transition-state theory on rev-vdW-DF2//r2SCAN+rVV10 (no better than guessing on published processes) gives the initial uptake of (cyclopentadienyl)tris(dimethylamido)hafnium with no inhibitor on amorphous MoO3 slab model of molybdenum native oxide with 4.1 OH/nm² compared to an amorphous SiO2 slab with 4.1 OH/nm² (precursor at 10 Pa) (remark: this method missed its lab check on sticking probabilities; first steps on ideal surfaces, not a film's selectivity; one patch of a glass that a learned potential made; the slab has a lower form; this approach missed its lab check on selectivity; uptake on oxidised Mo may be too high) a log10 of the uptake rate on oxidised Mo over that on SiO2 (150 °C) of 0.0, a log10 of the uptake rate on oxidised Mo over that on SiO2 (250 °C) of 0.0 and a log10 of the uptake rate on oxidised Mo over that on SiO2 (350 °C) of 0.0.
r2SCAN predicts that polar o-Hf0.5Zr0.5O2 with 3.12% of the cations replaced by Sr and 1.56% of the O sites left vacant as compensation (stress-free, one quasi-random Zr16Hf15SrO63 cell) (remark: not checked against measurements) has a Hill bulk modulus of 203 GPa and a Hill shear modulus of 104 GPa.
PBEsol (partly with r2SCAN force constants) + T-matrix and Boltzmann transport gives Ta on Ga's site in ZnInGaO4 (R3m) (ordered model, charge +2, no free-carrier scattering, 1e20 defects/cm³, averaged over directions) (remark: the same calculation in r2SCAN missed its lab check on dopants that give free carriers; the defect's scattering is probably a little low; the real, disordered material conducts heat much less well) a lattice thermal conductivity at 300 K (with only the defect's force-constant change) of 21.1 W/(m K).
HSE06 on r2SCAN+rVV10 geometries gives polar o-ZrO2 with 6.25% of the cations replaced by Lu and 1.56% of the O sites left vacant as compensation ((111) film at +2% biaxial strain, one quasi-random Zr30Lu2O63 cell) (remark: not checked against measurements) a theoretical band gap (counting any defect levels) of 4.93 eV.
HSE06 gives nitrogen substituting for oxygen in amorphous indium gallium oxide with In:Ga = 3:1 (at an O site originally bonded to Ga at 1.81 Å, Ga at 1.99 Å, In at 2.10 Å, Fermi level at the conduction band minimum, against ½N2 and ½O2) (remark: a learned potential made the glass; not checked against measurements, and a related check on crystals missed; one site in one model; includes a lasting rearrangement of the glass) a formation energy (charge -1) of 3.96 eV.
LDA predicts that layer-ordered wurtzite AlN with Sc on 25% of cation sites, all in every second (0001) cation layer (stress-free, Al36Sc12N48 cell, uniform polarization reversal through the layered hexagonal structure) (remark: the same calculation in r2SCAN+rVV10 missed its lab check; real films switch at far lower fields) has an intrinsic coercive field from the path's steepest slope (forward) of 16.1 MV/cm and an intrinsic coercive field from the path's steepest slope (backward) of 16.0 MV/cm.
optB88-vdW//rev-vdW-DF2 predicts that CuBr2 (C2/m) (remark: not checked against measurements; has imaginary modes; open d shells are described poorly without a U) has a harmonic free energy of formation at 200 °C (from solid Cu and Br2 gas at 1 bar) of -0.347 eV/atom, a harmonic free energy of formation at 300 °C (from solid Cu and Br2 gas at 1 bar) of -0.303 eV/atom and a harmonic free energy of formation at 400 °C (from solid Cu and Br2 gas at 1 bar) of -0.261 eV/atom.
r2SCAN + T-matrix and Boltzmann transport predicts that an antimony substitutional on indium in zincblende InP (charge +2, no free-carrier scattering, 1e20 defects/cm³) (remark: this method missed its lab check on dopants that give free carriers; the defect's scattering is probably a little low) has a reduction of the lattice thermal conductivity at 300 K of 37 % and an added thermal resistivity at 300 K of 9.1 m K/kW.
transition-state theory on CCSD(T)//PBE0-D3(BJ) gives the gas-phase reaction SiH3Cl + H2O → SiH3(OH) + HCl (remark: not checked against measurements; the barrier from the reactants' complex may be much higher) a log10 of the rate per molecule in s⁻¹ under 100 Pa of the co-reactant (200 °C) of -7.1, a log10 of the rate per molecule in s⁻¹ under 100 Pa of the co-reactant (300 °C) of -5.3 and a log10 of the rate per molecule in s⁻¹ under 100 Pa of the co-reactant (400 °C) of -4.0.
HSE06 on r2SCAN geometries gives an O atom (bonded to 3 In; 2.49 Å from the defect) at interstitial H (charge -1; as H on metal; nearest metals In at 2.0 Å, In at 2.0 Å, In at 2.6 Å, In at 2.8 Å and In at 3.4 Å) in am-In2O3 (remark: such values missed their lab check; a learned potential made the glass; usually not the lowest form at this charge) a quadrupole coupling C_Q of ¹⁷O of 6.79 MHz.
LDA gives polar orthorhombic (Pca21) ZrO2 with Al on 12.5% of the cation sites and Nb on 12.5% of the cation sites (stress-free, one quasi-random Zr24Al4Nb4O64 cell, single domain, axis 1 the long one and 3 along the polarization as counted from fluorite) (remark: not checked against measurements) a piezoelectric constant d33,f of a clamped film (along c) of -4.76 pm/V.
DD-RSH-CAM + a hydrogenic model with r2SCAN's band mass predicts that a zinc substitutional on antimony in rhombohedral Sb2Te3 (R-3m, #166) (remark: an unsure finite-size correction; spin-orbit coupling matters here, and is left out; this method missed its lab check) has a transition level above valence band (0/-1) of 0.00 eV and a transition level below conduction band (0/-1) of 0.28 eV.